r²SCAN+rVV10//rev-vdW-DF2 predicts that the bond scission of adsorbed (CH3)2NNH2 that gives CH3N(CH2)NH2* and H* on ruthenium (0001) (remark: the same calculation in rev-vdW-DF2 missed its lab check) has an ETS − EIS, with the adsorbed reactant as initial state of 0.54 eV and a transition-state energy relative to the gas-phase reactant of -1.52 eV.